Task: estimate the r²SCAN+U+rVV10 result for Cu₂PO₄F (C2/c).
Answer: D_calc 4.69 g/cm³ and E_compound − E_competing phases -12 meV atom⁻¹

Q: What does Boltzmann equation in the hybrid HSE06+D3 give for Sn₂Te₃ (Pnma) (temperature: 300) (remark: relaxed again to an a axis 11% shorter than its try's)?
A: The mean frequency-normalised phonon linewidth at 300 K from HSE06 Boltzmann transport is 3.19 % and the relative coherence contribution to the lattice thermal conductivity at 300 K (BTE, HSE06) is 17.54 %.

Q: What does r2SCAN give for lanthanum yttriate (LaYO₃) (P3m1)?
A: The compression modulus is 132 GPa.

Task: estimate the r2SCAN result for Ta₄Ba₃O₁₂ (Im3̄m) (remark: without scattering by electrons; metallic, and in good metals electrons carry most of the heat; the lattice part leaves out scattering by electrons, so may be too high).
Answer: lattice contribution to the thermal conductivity along a at 300 K (Boltzmann transport, r2SCAN functional) 12.46 W m-1 K-1, r2SCAN lattice thermal conductivity κL in the b direction at 300 K from the phonon Boltzmann equation 12.46 W m-1 K-1, lattice thermal conductivity along [001] at 300 K obtained by solving the BTE with r2SCAN force constants 12.46 W m-1 K-1, r2SCAN-BTE orientationally averaged lattice thermal conductivity at 300 K in the isotopically pure limit 12.52 W m-1 K-1 and lattice thermal conductivity along the most conductive direction at 300 K (BTE, r2SCAN) 12.46 W m-1 K-1

Q: What does r²SCAN with independent particles and HSE06's gap, at long wavelengths give for NbCuO₃ (C2/m)?
A: The long-wavelength birefringence in the independent-particle approximation is 0.196 and the static refractive index in the independent-particle approximation is 2.35.

Q: What does r2SCAN give for the (112) surface of LuAsO4 (I41/a)?
A: The surface energy γ is 1.2 J m⁻².

Task: estimate the optB86b-vdW result for TaHfSe (P4/nmm).
Answer: net magnetic moment μ 0.0 μB/atom

Q: What does r²SCAN, from the optical spectrum give for LiC₆ (P6/mmm) (wavelength: 633, thickness: 10)?
A: The ħω_p (Drude) is 5.89 eV.
Measurements on it find a plasma energy of 5.5 eV (in the basal plane, optical reflectance).